Simulation summary

Crystal & Symmetry & System & Method & Remark & Result \\
\hline
MgSc2Cd & P4/mmm & on the lattice of MgSc2In & r²SCAN & - & average nearest-neighbor distance ⟨d$_{NN}$⟩ 3.135 Å; average distance from the Cd site to its 12 nearest neighbors 3.168 Å \\
Li$_{5}$InO$_{4}$ & P2/m & - & PBEsol & without LO-TO splitting & top zone-centre optical mode 614 1/cm \\